{"compound": "As1 Ba1 O8 P1 Se1", "space_group": "Cm", "method": "DFT-HSE06", "average electron effective mass [m0]": 0.82}
{"compound": "cesium silver arsenide Cs₂AgAs", "space_group": "Cmcm", "method": "DFT-r2SCAN", "remark": "doubtful", "average electron effective mass [m0]": 0.41}
{"compound": "Ge1 Se8 Si2 Sn1", "space_group": "C2", "method": "BEEF-vdW", "average electron effective mass [m0]": 0.81}
{"compound": "Mg1 S1 Se3 Te2 Zn5", "space_group": "Pm", "method": "DFT-r2SCAN", "average electron effective mass [m0]": 0.16}
{"compound": "W2SeTe3", "space_group": "P2/m", "system": "sheet, 4 layers", "method": "DFT-HSE06", "average electron effective mass [m0]": 0.46}
{"compound": "BaCaCdAs2", "space_group": "Cmc21", "method": "DFT-r2SCAN", "average electron effective mass [m0]": 0.34}
{"compound": "lithium copper silver chloride LiCu₂AgCl₄", "space_group": "I4̄", "method": "DFT-r2SCAN", "average electron effective mass [m0]": 0.36}
{"compound": "calcium aluminum selenide CaAl₂Se₄", "space_group": "I422", "method": "WC", "average electron effective mass [m0]": 0.21}
{"compound": "Cd4 Se5 Te1 Zn2", "space_group": "Cm", "method": "DFT-PBEsol", "average electron effective mass [m0]": 0.06}
{"compound": "PtAsN", "space_group": "P213", "method": "TASK", "average electron effective mass [m0]": 0.32}
{"compound": "Mg5 S1 Se5 Sr1", "space_group": "Cm", "method": "DFT (LDA)", "average electron effective mass [m0]": 0.15}
{"compound": "ordered BaSe₀.₅S₁.₅", "space_group": "P1", "method": "DFT-PBEsol", "remark": "doubtful", "average electron effective mass [m0]": 0.26}
{"compound": "cesium potassium sodium iodide CsKNaI₃", "space_group": "C2/m", "method": "DFT-PBEsol", "average electron effective mass [m0]": 0.31}
{"compound": "indium gallium selenide InGaSe₃", "space_group": "Cmc2₁", "method": "DFT (LDA)", "average electron effective mass [m0]": 0.10}
{"compound": "Be2 Cd1 S1 Se4 Zn2", "space_group": "Imm2", "method": "DFT (LDA)", "average electron effective mass [m0]": 0.15}
{"compound": "CuTeSeCl", "space_group": "P21/c", "system": "sheet, 2 layers", "method": "r2SCAN+D4", "average electron effective mass [m0]": 1.82}
{"compound": "Bi3 S8 Sb1", "space_group": "Cm", "method": "rev-vdW-DF2", "average electron effective mass [m0]": 0.38}
{"compound": "Ba2Cu3AgO4", "space_group": "C2/m", "method": "PBEsol+D3(BJ)", "average electron effective mass [m0]": 0.37}
{"compound": "Br2 Cl1 Cs2 I1 Pt1", "space_group": "Pm", "method": "DFT-PBEsol", "remark": "doubtful", "average electron effective mass [m0]": 0.76}
{"compound": "MoTe2", "space_group": "P-6m2", "method": "DFT-PBEsol", "remark": "doubtful", "average electron effective mass [m0]": 0.61}
{"compound": "CsHF2", "space_group": "C2/m", "method": "optPBE-vdW", "average electron effective mass [m0]": 0.57}
{"compound": "H2 S2 Se1 Th2", "space_group": "R3̄m", "system": "nanosheet, 1 layer", "method": "r2SCAN+D3(BJ)", "average electron effective mass [m0]": 0.69}
{"compound": "Na4Cd4As3P", "space_group": "P-43m", "method": "mTASK", "average electron effective mass [m0]": 0.07}
{"compound": "Mo3S4Te2", "space_group": "Cm", "method": "r2SCAN+rVV10", "remark": "doubtful", "average electron effective mass [m0]": 0.67}